Simulation summary

According to r²SCAN, CuNbSi [P-62m, no. 189] has a V/N of 14.0 Å³ per atom.
At the band alignment in G0W0 (on r2SCAN's bands) level, the (001) surface of Cd10P2O4S9F4 [I-4] shows a G0W0 ionization potential of the most stable surface of 8.46 eV and an E_vac − E_CBM (G_0W_0) of 5.88 eV.
At the the study of a defect in DD-RSH-CAM (with r2SCAN's lattice and size correction) level, Sr on Y's site in Y2Pt2O7 [Fd-3m] shows a depth of the defect donor level below the conduction band edge (DD-RSH-CAM functional) of 3.39 eV, a DD-RSH-CAM acceptor transition level of the defect relative to the valence band maximum of 0.83 eV and a deepest defect level from the nearest band edge (DD-RSH-CAM) of 0.83 eV.
At the r2SCANh level, W7In8Se15S7 [R3, no. 146] shows a V/N of 26.2 Å³ per atom.
At the r²SCAN level, MgY4As4Te [I4/mmm, no. 139] shows a ΔEf of -1.62 eV/atom.
According to r2SCAN+U, TiHfBa2O6 [Fm-3m, no. 225] has a net magnetic moment μ of 0.00 μ_B/atom.
According to r²SCAN, Co5FeZr2B2 [P4/mbm, no. 127] has a net magnetic moment μ of 0.71 μ_B/atom.
According to r²SCAN, Sc4CsSe6 [Pmm2, no. 25] has a modulus of rigidity (G) of 18 GPa and a Young's modulus of 46 GPa.
According to r²SCAN, a (10-10)-oriented Re3B4 surface [P63/mmc, no. 194] has a workfunction of 4.89 eV.
According to HSE06, Ge2TeSe3 [C2, no. 5] has a computed E_gap of 1.74 eV.
According to r²SCAN, Al2BeSiO6 [P21/c, no. 14] has a compression modulus of 216 GPa.
At the r²SCAN level, a (0001)-oriented HfYB4 surface [P6/mmm, no. 191] shows a specific surface energy of 2.81 J m-2.
At the r²SCAN level, Ba4GeP4 [P-43n, no. 218] shows a ρ of 4.34 g/cm3, an energy above the convex hull of competing phases of -7 meV per atom and a cohesive energy of the solid of 3.98 eV/atom.
According to PBEsol, Mg5Si3 [P63/m, no. 176] has a compression modulus of 62 GPa.
At the r²SCAN level, BiSbO3 [P21/c] (remark: with spin-orbit coupling) shows an energy above the convex hull of competing phases of 71 meV per atom.
At the HSE06 level, Al6CON4 [P21, no. 4] shows a computed E_gap of 4.91 eV.